Calculated properties

1. rhombohedral Cu₃NbTeSe₃ in R3m: r2SCAN meta-GGA largest Pockels coefficient 1.40 pm/V, largest n3r 29.6 pm/V, largest n3r over the permittivity along the field 3.77 pm/V
2. high-temperature monoclinic bismuth(III) phosphate, at T = 600 K: r2SCAN meta-GGA lattice thermal conductivity 1.8 W/(m K), isotopically pure lattice thermal conductivity 1.8 W/(m K), lattice thermal conductivity in 100 nm grains 1.6 W/(m K), lattice thermal diffusivity 0.66 mm²/s, isochoric heat capacity 2.68 MJ/(m³ K), heat capacity weighted anharmonic linewidth percent of frequency 7.4
3. full-Heusler LuPd₂Sn: r2SCAN meta-GGA vibrational free energy (50 K) 16 meV/atom, vibrational free energy (100 K) 9 meV/atom, vibrational free energy (200 K) -22 meV/atom, vibrational free energy (298 K) -65 meV/atom, vibrational free energy (600 K) -240 meV/atom, vibrational free energy (1000 K) -533 meV/atom
4. monoclinic SrGa₂SiO₆ in C2/c, electron carriers: HSE06 + spin-orbit coupling Seebeck coefficient at 900 K (doping 1e+18 per cm³) -530 μV/K, Seebeck coefficient at 900 K (doping 1e+19 per cm³) -333 μV/K, Seebeck coefficient at 900 K (doping 1e+20 per cm³) -152 μV/K
5. orthorhombic MgTa₂N₄ in Cmcm: r2SCAN meta-GGA energy above hull 89 meV/atom, cohesive energy 6.46 eV/atom, density 9.45 g/cm³, formation energy with spin-orbit coupling -1.202 eV/atom
6. orthorhombic FeS (ferrous sulfide) in Cmme: r2SCAN+rVV10 mean on site force constant (Fe) 162 N/m, mean on site force constant (S) 148 N/m
7. tetragonal Ag₂BeSiS₄ in I4̄, holes: r2SCAN + spin-orbit coupling Seebeck coefficient at 600 K (doping 1e+18 per cm³) 766 μV/K, Seebeck coefficient at 600 K (doping 1e+19 per cm³) 568 μV/K, Seebeck coefficient at 600 K (doping 1e+20 per cm³) 371 μV/K, Seebeck coefficient at 600 K (doping 1e+21 per cm³) 186 μV/K
8. orthorhombic InBF₄ (indium(I) tetrafluoroborate) in Pmn2₁, electron carriers: HSE06 + spin-orbit coupling Seebeck coefficient at 600 K (doping 1e+18 per cm³) -676 μV/K, Seebeck coefficient at 600 K (doping 1e+19 per cm³) -478 μV/K, Seebeck coefficient at 600 K (doping 1e+20 per cm³) -285 μV/K, Seebeck coefficient at 600 K (doping 1e+21 per cm³) -117 μV/K
9. monoclinic Sr₂Ag₂ZrS₅ in C2/m, holes: r2SCAN + spin-orbit coupling (remark: The undoped crystal's own electrons and holes change the coefficient by 10 μV/K or more up to 10¹⁸ per cm³ at 600 K and up to 10¹⁹ at 900 K, and the second set's often at heavier doping and lower temperature too. Those values, of which some even have their sign reversed, hang on the gap, and on giving electrons and holes the same relaxation time. r2SCAN usually makes a gap too narrow. HSE06 gives these bands a gap of 1.16 eV) highest power factor over relaxation time (300 K) 4.0 ×10¹⁰ W/(m K² s), highest power factor over relaxation time (600 K) 9.8 ×10¹⁰ W/(m K² s), highest power factor over relaxation time (900 K) 16 ×10¹⁰ W/(m K² s)
10. rhombohedral Mn₂FeNbO₆ in R3: r2SCAN+U and HSE06 static dielectric constant 27.9
11. CdIn2GeN4 in I-42m, holes: r2SCAN + spin-orbit coupling (remark: The undoped crystal's own electrons and holes change the coefficient by 10 μV/K or more up to 10¹⁹ per cm³ at 600 K and up to 10²⁰ at 900 K, and the second set's often at heavier doping and lower temperature too. Those values, of which some even have their sign reversed, hang on the gap, and on giving electrons and holes the same relaxation time. r2SCAN usually makes a gap too narrow. HSE06 gives these bands a gap of 1.16 eV) Seebeck coefficient at 600 K (doping 1e+18 per cm³) 66 μV/K, Seebeck coefficient at 600 K (doping 1e+19 per cm³) 563 μV/K, Seebeck coefficient at 600 K (doping 1e+20 per cm³) 387 μV/K, Seebeck coefficient at 600 K (doping 1e+21 per cm³) 202 μV/K
12. AgCrTeO6 in Cc, at 600 K: r2SCAN meta-GGA median speed (heat carriers along the best direction) 2.1 km/s, median lifetime (heat carriers along the best direction) 4.1 ps